Cd2Hg3ZnSe6 (P3m1), Se-site S (next to 1 Cd and 3 Hg), 1 in 24 by DFT-r2SCAN => length of lattice vector a 4.284 Å, lattice parameter c 21.15 Å, mean dopant–neighbour distance over the 4 closest atoms 2.571 Å, relative change in mean atomic volume -0.529 %
scandium(III) iodide (ScI3) (R-3), sheet, 2 layers by vdW-DF2 => EA 4.42 eV
LuCuO2 (R-3m) by DFT-PBEsol => isotropic shear modulus μ (Hill approximation) 37.89 GPa, VRH-averaged elastic modulus E 103.9 GPa, elastic tensor component C11 197.0 GPa, elastic tensor component C12 68.11 GPa, elastic tensor component C13 103.1 GPa
Ta10Nb, (001) film, about 7 Å thick ({510} on the underlying cubic axes), with W for the outermost Ta by DFT-HSE06 => work function 3.84 eV